{"formula": "perovskite BaHfS₃", "xc": "GW (G0W0@r2SCAN)", "theoretical least direct gap [eV]": 2.44, "quasiparticle weight at valence top": 0.76, "quasiparticle weight at conduction bottom": 0.78, "theoretical band gap with spin-orbit coupling [eV]": 2.34, "theoretical least direct gap with spin-orbit coupling [eV]": 2.34}
{"formula": "Na3OsN3", "sg": "Cmcm", "xc": "r²SCAN", "theoretical least direct gap [eV]": 2.29, "theoretical band gap with spin-orbit coupling [eV]": 2.26}
{"formula": "Rb₂KOsO₄ (rubidium potassium osmium oxide)", "sg": "I4/mmm, no. 139", "xc": "HSE06", "theoretical least direct gap [eV]": 1.77}
{"formula": "CsNd₂CuS₄ (cesium neodymium copper sulfide)", "sg": "Cmcm, no. 63", "xc": "r2SCAN+rVV10", "remark": "4f levels left out", "theoretical least direct gap [eV]": 1.07}